Computed values

At the r²SCAN level, intermetallic VNiGa (space group F-43m, #216) shows a mass per unit volume of 7.10 g/cm^3, an E_compound − E_competing phases of 90 meV/atom and a cohesive energy of 4.31 eV/atom.
According to r²SCAN, pyroxene ZnCaGe2O6 has a mass per unit volume of 4.82 g/cm^3, an E_compound − E_competing phases of 10 meV/atom and a cohesive energy of 4.99 eV/atom.